{"compound": "rock-salt RbH", "space_group": "Fm-3m", "system": "(110) surface, 10.5 Å film", "method": "revPBE+D3(BJ)", "E_vac − E_CBM [eV]": 0.35}
{"compound": "zinc(II) oxide", "system": "film with its surfaces parallel to the (10-10) planes, film thickness ~11 Å", "method": "DFT (PBE)", "E_vac − E_CBM [eV]": 4.90}
{"compound": "C2Si", "space_group": "P3m1", "system": "(11-20) surface, 5.9 Å film", "method": "DFT-LDA", "E_vac − E_CBM [eV]": 5.02}
{"compound": "W2MoS3Se3", "space_group": "Cm", "system": "nanosheet, 2-layer", "method": "DFT-LDA", "remark": "doubtful", "E_vac − E_CBM [eV]": 4.37}
{"compound": "SrMgO2", "space_group": "Pnma", "system": "(001) surface, 11.4 Å film", "method": "r2SCAN meta-GGA", "E_vac − E_CBM [eV]": 2.48}
{"compound": "Pb3CdTe4 (11-20)", "space_group": "R-3m", "system": "6.7 Å slab", "method": "DFT (PBE)", "E_vac − E_CBM [eV]": 4.01}
{"compound": "Hg2Zn3S5", "system": "(11-20) film, about 8 Å thick (on the ordered crystal's own axes)", "method": "PBE0@PBE", "E_vac − E_CBM [eV]": 3.77}
{"compound": "cubic boron monoarsenide (110)", "system": "11.9 Å slab", "method": "DFT (PBE)", "E_vac − E_CBM [eV]": 4.92}
{"compound": "Si4H", "system": "nanosheet, F substitution at the outermost H sites", "method": "DFT (PBEsol)", "E_vac − E_CBM [eV]": 5.91}
{"compound": "MgSn2Br6 (10-10)", "space_group": "P-31m", "system": "12.3 Å slab", "method": "HSE06 hybrid DFT", "E_vac − E_CBM [eV]": 3.63}
{"compound": "HfZr4O10", "space_group": "I4/m", "system": "(100) surface, 8.0 Å film", "method": "DFT (PBE)", "E_vac − E_CBM [eV]": 3.36}
{"compound": "PbSnSSe", "space_group": "P3m1", "system": "(11-20) surface, 6.2 Å film", "method": "r2SCAN meta-GGA", "E_vac − E_CBM [eV]": 4.03}
{"compound": "ordered Sn0.5Si0.5 (100)", "space_group": "Pmma", "system": "8.4 Å layer with hydrogen surface passivation", "method": "PBE+D3(BJ)", "E_vac − E_CBM [eV]": 3.52}
{"compound": "zinc telluride (110)", "space_group": "F-43m", "system": "6.4 Å slab", "method": "LDA+U", "E_vac − E_CBM [eV]": 3.97, "observed": "ZnTe (cubic, F-43m): electron affinity = 3.5 eV"}
{"compound": "SnPtS2Se2", "space_group": "Pm", "system": "nanosheet, 3-layer", "method": "DFT (PBEsol)", "remark": "doubtful", "E_vac − E_CBM [eV]": 5.33}
{"compound": "LuInAsCl", "system": "nanosheet", "method": "DFT (PBEsol)", "remark": "doubtful", "E_vac − E_CBM [eV]": 3.31}
{"compound": "antifluorite Li2S", "space_group": "Fm-3m", "system": "(111) surface, 6.6 Å film", "method": "DFT (PBEsol)", "E_vac − E_CBM [eV]": 1.17}
{"compound": "wurtzite aluminium phosphide (11-20)", "space_group": "P6_3mc", "system": "9.7 Å slab", "method": "DFT-LDA", "E_vac − E_CBM [eV]": 4.17}
{"compound": "cadmium silicon diarsenide (11-20)", "space_group": "R3m", "system": "4.1 Å slab", "method": "PBE+D3(BJ)", "E_vac − E_CBM [eV]": 4.20, "observed": "CdSiAs2 (chalcopyrite, I-42d): electron affinity = 3.85 eV"}
{"compound": "silver(I) nitrite", "space_group": "Imm2", "system": "nanosheet, 2-layer", "method": "r²SCAN+D3(BJ)", "E_vac − E_CBM [eV]": 5.27}
{"compound": "NaI", "space_group": "Fm-3m", "system": "(110) surface, 11.3 Å film", "method": "HSE06 hybrid DFT", "E_vac − E_CBM [eV]": 2.07, "observed": "NaI (Fm-3m): electron affinity = 1.5 eV"}
{"compound": "Ba2Sn (010)", "space_group": "Pnma", "system": "11.4 Å slab", "method": "DFT-LDA", "E_vac − E_CBM [eV]": 1.17}
{"compound": "cesium hexabromoplatinate(IV)", "system": "film with its surfaces parallel to the (110) planes, ca. 8 Å thick, outermost bromine exchanged for hydrogen", "method": "r²SCAN+rVV10", "E_vac − E_CBM [eV]": 2.90}
{"compound": "ordered In0.5Ga0.5S", "space_group": "P6_3mc", "system": "nanosheet, 1-layer slab", "method": "HSE06+D3(BJ)", "remark": "doubtful", "E_vac − E_CBM [eV]": 4.10}
{"compound": "ordered GeS0.5Se0.5", "space_group": "Pmc2_1", "system": "nanosheet, 2-layer", "method": "DFT (PBE)", "remark": "doubtful", "E_vac − E_CBM [eV]": 3.42}
{"compound": "baddeleyite (zirconium oxide)", "system": "(001) slab, 7.8 Å slab", "method": "DFT-LDA", "E_vac − E_CBM [eV]": 3.69, "observed": "ZrO2 (phase not stated): electron affinity = 2.5 eV"}
{"compound": "HfSSe", "space_group": "P3m1", "system": "nanosheet, 2-layer", "method": "PBE0@PBE", "remark": "doubtful: the k-mesh, or the interpolation on it, may be too coarse", "E_vac − E_CBM [eV]": 4.36}
{"compound": "KLaHf2O6 (100)", "space_group": "I-42m", "system": "11.4 Å slab", "method": "r²SCAN+D3(BJ)", "E_vac − E_CBM [eV]": 1.89}
{"compound": "GeCrTe3", "system": "Cr-site Al in a sheet, doped with 25% aluminum", "method": "PBE+U", "E_vac − E_CBM [eV]": 4.39}
{"compound": "PbSi5C6", "space_group": "P31m", "system": "(10-10) surface, 14.4 Å film", "method": "DFT (PBEsol)", "E_vac − E_CBM [eV]": 4.47}
{"compound": "Sc2SeS2", "system": "nanosheet", "method": "LAK", "E_vac − E_CBM [eV]": 5.00}
{"compound": "ordered Mg0.5Zn0.5O", "system": "film with its surfaces parallel to the (110) planes, ≈8-Å-thick layer, film plane {100} in the underlying cubic frame", "method": "HSE06@PBE", "E_vac − E_CBM [eV]": 2.89}